At the PBEsol ΔSCF on HSE06 geometries level, an O atom (bonded to 1 H at 0.98 Å, 1 Ga at 1.87 Å, 1 Zn at 2.22 Å and 1 In at 2.30 Å; bonded to the added H; 2.3 Å into the amorphous InGaZn4O7 from the interface) at a Zn vacancy with added H (charge +2; spin moment 1 μB; 2.5 Å into the amorphous InGaZn4O7 from the interface) in a stack of amorphous HfO2/amorphous InGaZn4O7 heterostructure (remark: atoms' shifts narrowly missed their lab check; one small model of the interface; includes a wider rearrangement of the stack; atoms move off their sites; the passivant doesn't stay bonded at the defect) shows an initial-state contribution to the O 1s core-level shift relative to the mean line position inside defect-free amorphous InGaZn4O7 of 0.38 eV and an O 1s final-state shift, referenced to the mean peak position in the interior of the pristine amorphous InGaZn4O7 of 0.82 eV.
According to r2SCAN ΔSCF on r2SCAN+rVV10 geometries, an O atom (in C4H12NO3Si; bonded to 2 O; accepting an H bond from O) of the adsorbed product of the step O-SiH2(NEt2)* + O3 → O-SiH2(NEtCHMe-OOOH)* (earlier: SiH2(NEt2)2 binds at O-H and loses NEt2 as HNEt2) on hydroxylated α-cristobalite SiO2(101) (single silanols, 4.9 OH/nm²) (at a coverage of 0.61/nm²) (remark: not checked against measurements; the product may have lower forms) has an initial-state part of the O 1s shift (relative to O bonded to 2 O in gaseous O3) of -4.21 eV.
According to r2SCAN ΔSCF on r2SCAN+rVV10 geometries, an O atom (bonded to Ru) of intact adsorbed RuO4 on Al(111) (clean surface) (at a coverage of 0.91/nm²) (remark: not checked against measurements; at best metastable, as a reacted form is lower) has an O 1s BE shift, initial-state part (adsorbate-free surface WF added, reference: O bonded to Ru in gas-phase RuO4) of -2.30 eV.
At the r2SCAN ΔSCF on r2SCAN+rVV10 geometries level, an O atom (in ClMoO2; bonded to Mo; one of 2 alike) of the adsorbed product of the step S-H* + MoO2Cl2 → S-MoO2Cl* + HCl on Ge(100)-2×1 surface saturated with H–Ge–Ge–SH dimers, all oriented the same way within a row (at a coverage of 0.78/nm²) (remark: not checked against measurements; the product may have lower forms) shows a ΔBE_initial(O 1s) vs. O bonded to Mo in MoO2Cl2(g) of -0.52 eV.
At the r2SCAN ΔSCF on r2SCAN+rVV10 geometries level, an O atom (bonded to C, and to 2 La of the surface) of intact adsorbed acetic acid on hydroxylated hexagonal La2O3(0001), with 10.0 OH per nm² (coverage 0.83 per nm²) (remark: its lab check passed, but had no case like this; one of several forms of this termination; the surface is metastable, as it has a lower form; the substrate's O line converged slowly; at best metastable, as a reacted form is lower; a bond of the surface opens) shows an O 1s BE shift from the substrate line (initial-state part only) of 0.84 eV.
According to r2SCAN ΔSCF on r2SCAN+rVV10 geometries, an O atom (in C5HF6O2; bonded to C, and to Y of the surface) of reacted hexafluoroacetylacetone (enol) (split into C5HF6O2 (on Y) and H (on O)) on bare bixbyite Y2O3(111) (coverage 0.52 per nm²) (remark: not checked against measurements; other products may be lower) has an initial-state part of the O 1s shift (relative to O bonded to C in gaseous Hhfac) of -0.10 eV.
According to r2SCAN ΔSCF on r2SCAN+rVV10 geometries, a surface O atom (bonded to In, and to W of the adsorbate; 1.0 Å above the adsorbate-free surface's top heavy atom) beside reacted WF6 (split into F5W (on In and O) and F (on In)) on bare bixbyite In2O3(111) (coverage 0.56 per nm²) (remark: its lab check passed, but had no case like this; other products may be lower) has an O 1s BE shift from the substrate line (initial-state part only) of 1.46 eV.
At the r2SCAN ΔSCF on r2SCAN+rVV10 geometries level, an O atom (in HO2; bonded to O, and to Ga of the surface; accepting an H bond from O) of the adsorbed product of the step OH* + H2O2 → OOH* + H2O on hydroxylated β-Ga2O3(010) at a terminal OH coverage of 5.8 nm⁻² and a bridging OH coverage of 5.8 nm⁻² (at a coverage of 0.73/nm²) (remark: not checked against measurements; the product may have lower forms) shows an initial-state O 1s core-level shift vs. O bonded to H and O in gas-phase H2O2 of -0.78 eV.
According to r2SCAN ΔSCF on r2SCAN+rVV10 geometries, an O atom (bonded to N of the surface) of reacted O3 (split into H2NO (with NH2 from the slab, with no bond to the surface) and O2 (on Ga)) on GaN(10-10), with one NH2 on each top Ga and one H on each top N (coverage 1.01 per nm²) (remark: not checked against measurements; other products may be lower) has an O 1s BE shift due to initial-state effects (reference: O attached to one O in an isolated O3 molecule) of -1.80 eV.
According to PBEsol ΔSCF on HSE06 geometries, an O atom (bonded to 2 Zr at 1.98 to 2.03 Å with an angle of 139°; 5.3 Å from the defect's centre; 5.2 Å into the amorphous ZrO2 from the other interface) at an O vacancy (charge +1; spin moment 1 μB; 1.8 Å into the amorphous ZrO2 from the interface) in a stack of amorphous ZrO2/amorphous Al2O3 heterostructure (remark: atoms' shifts narrowly missed their lab check; one small model of the interface) has an initial-state contribution to the O 1s core-level shift relative to the same atom without the defect of 0.19 eV and a final-state (screening) contribution to the O 1s binding energy shift relative to the same atom in the defect-free structure of -0.06 eV.